DFT results

With DFT-PBEsol, we obtain for a neutral Ag vacancy (next to 6 Ca and 3 Sr) in SrCa4Ag2 [P21/m] (28-atom cell) an electronic DOS in a window of about ±0.4 eV centered on the Fermi energy of 0.911 states/eV per atom.
With hybrid DFT (HSE06), we obtain for Cd_{Sn} in Y₄Zn₃Sn [No. 166] (25% Cd) an electronic DOS in a window of about ±0.4 eV centered on the Fermi energy of 0.548 states/eV per atom.
Calculations on Se_{As} (4-fold site) in CdAs₄ [No. 14] (1 in 24) with DFT-PBEsol yield an electronic DOS in a window of about ±0.4 eV centered on the Fermi energy of 0.186 states/eV per atom.
With hybrid DFT (HSE06), we obtain for neutral V_{Se} in Pd₅SnSe [No. 123] (28-atom cell) an electronic DOS in a window of about ±0.4 eV centered on the Fermi energy of 0.348 states/eV per atom.
With optB88-vdW, we obtain for Bi_{Sb} (5-fold site) in La₂Pd₄AgSb₃ [No. 21] (1 in 9) an electronic DOS in a window of about ±0.4 eV centered on the Fermi energy of 0.439 states/eV per atom.
Calculations on Sr₅Ge₂Sb [No. 69] with vdW-DF2 yield an electronic DOS in a window of about ±0.4 eV centered on the Fermi energy of 0.336 states/eV per atom.
With DFT (r2SCAN), we obtain for neutral V_{Sb} (site 2 of 3) in Ca₂Rh₃CuSb₄ [No. 115] (30-atom cell) an electronic DOS in a window of about ±0.4 eV centered on the Fermi energy of 0.554 states/eV per atom.
Calculations on neutral V_{Cs} in Cs₂Lu₂Bi₂S [No. 139] (35-atom cell) with r²SCAN+SOC yield an electronic DOS in a window of about ±0.4 eV centered on the Fermi energy of 0.286 states/eV per atom.
Calculations on Zn_{Mn} (8-fold site) in Mn₃Al₄ [No. 139] (1 in 15) with DFT-PBEsol yield an electronic DOS in a window of about ±0.4 eV centered on the Fermi energy of 0.750 states/eV per atom, a spin polarisation of the electronic states near the Fermi level of -16.07 %, a net μ_spin per cell of 0.949 μB and a largest single-site spin moment (m_max) of 0.458 μB.
Calculations on Co_{Al} in CsCl-type IrAl (1 in 16) with DFT-PBEsol yield an electronic DOS in a window of about ±0.4 eV centered on the Fermi energy of 0.330 states/eV per atom, a spin polarisation of the electronic states near the Fermi level of -28.75 %, a net μ_spin per cell of 2.478 μB and a largest single-site spin moment (m_max) of 1.669 μB.
Calculations on Hf6IrSb2 [P31m] with DFT (r2SCAN) yield an electronic DOS in a window of about ±0.4 eV centered on the Fermi energy of 0.565 states/eV per atom.
With optB88-vdW, we obtain for a vanadium-on-Ta substitution (next to 8 Mo and 6 Ta) in Ta₃Mo₅ [No. 107] (1 in 12) an electronic DOS in a window of about ±0.4 eV centered on the Fermi energy of 0.552 states/eV per atom.
With HSE03, we obtain for Ba_{Sr} in SrGaSi [No. 109] (1 in 10) an electronic DOS in a window of about ±0.4 eV centered on the Fermi energy of 0.366 states/eV per atom.
Calculations on S_{Te} in V₂Te [No. 129] (1 in 8) with r²SCAN+SOC yield an electronic DOS in a window of about ±0.4 eV centered on the Fermi energy of 0.768 states/eV per atom.
Calculations on CrGeO₄ [No. 109] with DFT (r2SCAN) yield an electronic DOS in a window of about ±0.4 eV centered on the Fermi energy of 0.159 states/eV per atom, a spin polarisation of the electronic states near the Fermi level of 99.05 % and a largest single-site spin moment (m_max) of 1.899 μB.
With r²SCAN+D3(BJ)-ATM, we obtain for Sc₃SnO [No. 221] an electronic DOS in a window of about ±0.4 eV centered on the Fermi energy of 0.917 states/eV per atom.